DFT results

free-standing (011) slab of polar orthorhombic (Pca21) Hf₀.₅Zr₀.₅O₂ with 8 cation layers, polar axis c, Hf and Zr in alternate planes, at +3% biaxial strain, with 1 × (OH⁻ added on the positive face and H⁺ added on the negative face) per 40 Å² cell by PBEsol on r2SCAN+rVV10 geometries (remark: not checked against measurements; sensitive to the arrangement of H) → vacuum level difference between the polar faces (positive minus negative) 1.59 eV
free-standing (111) slab of polar orthorhombic (Pca21) ZrO₂ with 5 cation layers, polar axis along c, 1 O per surface replaced by 2 Cl each, per 46 Å² cell by r2SCAN on r2SCAN+rVV10 geometries (remark: not checked against measurements; it may have no barrier to the lower form; only metastable) → vacuum level difference between the polar faces (positive minus negative) -1.60 eV
free-standing (101) slab of polar orthorhombic (Pca21) HfO₂ with 8 cation layers, polar axis c, in-plane lattice relaxed, with areas as cut, with 1 × (OH⁻ added on the positive face and H⁺ added on the negative face) per 36 Å² cell by HSE06 on r2SCAN+rVV10 geometries (remark: not checked against measurements; sensitive to the arrangement of H) → vacuum level difference between the polar faces (positive minus negative) 0.08 eV
unsupported (0001) nanosheet of 6 cation layers taken from the wurtzite polymorph of GaN (P6_3mc), pristine surface by r2SCAN on r2SCAN+rVV10 geometries (remark: not checked against measurements; unsure, as the film's gap is nearly or fully closed in r2SCAN+rVV10) → vacuum level difference between the polar faces (positive minus negative) -2.26 eV
unsupported (0001) nanosheet of 10 cation layers taken from the wurtzite polymorph of AlN (P6_3mc), 2×2 cell (33 Å²), adsorbed ion pairs at 3 per cell, F⁻ on the positive face, H⁺ on the negative face by PBEsol on r2SCAN+rVV10 geometries (remark: not checked against measurements; sensitive to the arrangement of H) → vacuum level difference between the polar faces (positive minus negative) 6.34 eV